DFT results

compound & symmetry & case & functional & remark & result \\
\hline
LaC₂IO₆ & C2/c & - & hybrid DFT (HSE06) & - & calculated least direct gap 3.87 eV \\
L10 AgAu & - & - & DFT (r2SCAN) & - & net moment 0.00 μB per atom \\
Ca5Ir & Pnma & (010) surface & RPBE & - & adsorption energy of N by RPBE -1.39 eV \\
Ca₂Au₆Sb & P3̄ & - & DFT (r2SCAN) & - & net moment 0.00 μB per atom \\
TlLa₄Te₃ & I4/mmm & (100) facet & DFT (r2SCAN) & on (100), next to La and Tl & barrier to splitting gaseous H2 in r2SCAN 0.585 eV; barrier to splitting adsorbed H2 in r2SCAN 0.76 eV; transition-state energy for splitting H2 in r2SCAN 0.58 eV; energy of H2's fragments side by side in r2SCAN 0.25 eV \\
TlCaCl₃ (thallium calcium chloride) & Cmcm & - & hybrid DFT (HSE06) & - & calculated least direct gap 5.24 eV \\
InNbF₆ & Fm3̄m & - & hybrid DFT (HSE06) & - & calculated band gap 4.41 eV \\
Pt₈Ga & I4/mmm & Bᵢ center & DFT (r2SCAN) & - & binding energy of one added B atom 0.20 eV; volume that one added B atom takes up 10.1 Å³; change of the cell's net moment with one B atom added 0.00 μB \\